Simulation summary

TiRhGa3 in Pm-3m, #221 was studied in r²SCAN, where its cell volume per atom equals 15 Å3/atom.